Simulation summary

## C₆H₇NO₃ in P2₁/m, no. 11, under 6 GPa pressure
r²SCAN+D3(BJ) results
longest distance from O to its first shell of neighbours: 1.446 Å
change in volume: -18.96 %

## Ag₂NiAl₄ in R-3m, no. 166
LAK results
energy of formation: 0.0 eV per atom

## Li₇VO₆ in R3, no. 146
DFT (PBEsol) results
hole mass (harmonic mean over directions): 1.088 m_e

## PtFe₁₅ in Pm-3m, no. 221
MACE-MPA-0 (machine-learned potential) results
bulk modulus: 200 GPa